First-principles data

hydroxylated m-HfO2(-111) slab with 2.3 singly coordinated and 2.3 bridge-bonded OH groups per nm² of surface, C atom (in C6H18N3Zr; bonded to 3 H and N; one of 6 alike) of the adsorbed product of the step O-H* + Zr(NMe2)4 → O-Zr(NMe2)3* + HNMe2, coverage 0.76 per nm²
functional: r²SCAN ΔSCF on r²SCAN+rVV10 geometries
remark: its lab check passed, but had no case like this; the product may have lower forms
EB(C 1s) (adsorbate-free surface E_vac = 0, calibrated to one experimental line): 290.71 eV